r²SCAN+rVV10//rev-vdW-DF2 predicts that RuCp2 adsorbed on Ru(10-15) precovered with 8.9 NH per nm² (cell cross-section 1.69 nm^2) (remark: the same calculation in rev-vdW-DF2 missed its lab check on clean surfaces; an adsorbed state may be short-lived; it binds differently on the clean surface) has a weakening of adsorption relative to the clean surface (positive if weaker) of 2.74 eV.
optB88-vdW//rev-vdW-DF2 predicts that adsorbed OH on Rh(111) bearing 1.3 preadsorbed 1,1,1,5,5,5-hexafluoroacetylacetonate (hfac) groups per nm² (1.57 nm² cell, hfac: hexafluoroacetylacetonate) (remark: the same calculation in rev-vdW-DF2 missed its lab check on clean surfaces; the clean surface's cell may differ in width) has a weakening of adsorption relative to the clean surface (positive if weaker) of -0.18 eV.